crystal	symmetry	case	method	result
MgCdO2	R3m	+1.2% biaxial strain in the (0001) plane	GGA-PBEsol	energy relative to the unstrained cell 1.880 meV/atom; mean in-plane stress, positive in tension 1.921 GPa
tetragonal Ge1 P4 Sn1 Zn2	I-4, #82	+1.2% shear strain between [100] and [001]	r²SCAN	energy relative to the unstrained cell 0.601 meV/atom; shear stress 0.757 GPa